Simulation summary

Compound, Space group, Method, Volume [Å³ per atom]
Ba-In-Al compound Ba4In3Al, Pmm2, r²SCAN, 40.6
ScIr2B2 (scandium iridium boride), I4/mmm, r²SCAN, 12.3
Ca-Zn-Sn compound Ca8Zn2Sn, Imm2, r²SCAN, 32.0
Y5BiSe4 (yttrium bismuth selenide), C2/m, r²SCAN+rVV10, 25.1
FrTl(SeO4)2, R-3, r²SCAN, 18.2
SrRh2SiP, I4mm, r²SCAN, 17.5
BaAc2Mn2O7 (barium actinium manganese oxide), I4/mmm, r²SCAN+U, 14.0
Co-Ni-Cu compound CoNiCu, P4/nmm, r²SCAN, 10.9
CaPd4AuSn2, R-3m, r²SCAN, 18.0
Hf-Zr-Rh compound Hf3Zr2Rh2, C2/m, r²SCAN, 20.4
Ti2BiSb3 (titanium bismuth antimonide), Fmm2, r²SCAN, 22.3
Rb4Np3S10 (rubidium neptunium sulfide), I4/mmm, r²SCAN+rVV10, 28.9
K2TlBSe3, P21/m, r²SCAN+rVV10, 28.8
europium monosilicide, Cmcm, r²SCAN, 24.9
Cs4Rb2Zn2O5 (cesium rubidium zinc oxide), C2/m, r²SCAN, 24.2
Ba6GeO2, C2/m, r²SCAN+rVV10, 37.9